Simulation summary

Mo5Cr (space group C2/m), +1% uniaxial strain along [010], other dimensions held
functional: PBEsol
density of states N(E) averaged over approximately E_F ± 0.2 eV: 0.660 states/eV per atom
strain energy E_s: 2.107 meV per atom
uniaxial stress (tension positive): 4.742 GPa

HfPdCoGa (space group F-43m)
functional: rMS-RPBEl
density of states N(E) averaged over approximately E_F ± 0.2 eV: 0.340 states/eV per atom
⟨v_F⟩: 4.474 10⁵ m/s
spin polarization around the Fermi energy: 27.80 %
largest atomic spin magnetic moment: 1.564 Bohr magnetons

orthorhombic In2GaSbN4 (space group Amm2)
functional: LAK
density of states N(E) averaged over approximately E_F ± 0.2 eV: 0.099 states/eV per atom

MnOs3Al2 (space group Cmmm), at 8 GPa
functional: LDA
density of states N(E) averaged over approximately E_F ± 0.2 eV: 0.674 states/eV per atom
spin polarization around the Fermi energy: 28.24 %
largest atomic spin magnetic moment: 2.221 Bohr magnetons